Simulation summary

Formula, System, Theory, Remark, Gallium-71 quadrupolar coupling C_Q [MHz]
a-InGaZnO4 at a low density of 5.53 g/cm³, "Ga atom (bonded to 4 O; to 5 O without the defect; 2.98 Å from the defect) at interstitial H (charge -1; as a hydroxyl; nearest metals Ga at 2.3 Å, Ga at 2.4 Å, Ga at 3.0 Å, Ga at 3.0 Å and Ga at 3.1 Å)", HSE06 on r2SCAN geometries, "such values missed their lab check; a learned potential made the glass; metals trap two of the electrons, and in HSE06 such forms are almost never as stable as charge +1; includes a lasting rearrangement of the glass", -27.6
Ga2O3 in the amorphous state, "Ga atom (bonded to 5 O; to 4 O without the defect; 3.81 Å from the defect) at an O vacancy (charge 0; the missing O was bonded to 2 Ga; nearest metals Ga at 1.3 Å, Ga at 1.6 Å, Ga at 3.0 Å, Ga at 3.5 Å and Ga at 3.7 Å)", HSE06 on r2SCAN geometries, such values missed their lab check; a learned potential made the glass; includes a lasting rearrangement of the glass, 24.2